Simulation summary

| Crystal | System | Theory | Shortest Rh-Rh bond length at the adsorbate/surface interface [Å] | Shortest C-Rh distance (adsorbate C, surface Rh) [Å] | Shortest O-Rh distance (adsorbate O, surface Rh) [Å] | Maximum Rh–C bond distance in the adsorbate [Å] | r_max(C–C), adsorbate-internal bonds [Å] | Maximum Rh–O bond distance in the adsorbate [Å] |
|---|---|---|---|---|---|---|---|---|
| Rh(C2H4)2(acac) adsorbed on Rh(211) precovered with 11.2 B per nm² | 1.78 nm² cell, acac: acetylacetonate | rev-vdW-DF2 | 2.88 | 2.16 | 2.10 | 2.14 | 1.52 | 2.10 |